AlNb2Mo3 (P2/m, #10)
functional: PET-MAD-S 1.6 (machine-learned potential)
volume per atom: 16 Å³/atom

NiPdIn2 (P4/mmm, #123)
functional: r2SCAN meta-GGA
volume per atom: 16 Å³/atom

gadolinium hexaboride (Pm-3m, #221)
functional: DFT (PBEsol)
remark: without LO-TO splitting
highest-frequency Γ mode without LO–TO splitting: 1347 cm⁻¹
lab value: highest zone-centre phonon = 1279 cm⁻¹ (A1g mode, Raman)

Ba2Cu2HfSe5 (C2/m, #12)
functional: MACE-MPA-0 (machine-learned potential)
Voigt–Reuss–Hill shear modulus: 21.92 GPa
aggregate Young's modulus Y (VRH): 56.52 GPa
highest Γ-point phonon frequency of the simulation cell: 184.8 cm⁻¹
Hill-averaged Poisson ratio: 0.289
polycrystalline longitudinal sound velocity: 3.436 km/s
transverse sound velocity v_t of the polycrystalline aggregate: 1.870 km/s

Sc6In4GaSn (I4/mmm, #139)
functional: PET-MAD-S 1.6 (machine-learned potential)
Voigt–Reuss–Hill shear modulus: 36.74 GPa
aggregate Young's modulus Y (VRH): 91.62 GPa
highest Γ-point phonon frequency of the simulation cell: 241.7 cm⁻¹
mixing energy relative to Sc3In2Ga and Sc3In2Sn in the P4/mmm structure: -0.550 meV per atom
Hill-averaged Poisson ratio: 0.247
polycrystalline longitudinal sound velocity: 4.314 km/s

cubic BaNbO3
functional: r2SCAN meta-GGA
electron-phonon resistivity at 300 K: 10 μΩ·cm

Nb2Mo2CN3 (P2/m)
functional: AM05
calculated band-gap energy: 0.0 eV

Fe6AlGe (P4/mmm, #123)
functional: MACE-MPA-0 (machine-learned potential)
volume per atom: 12 Å³/atom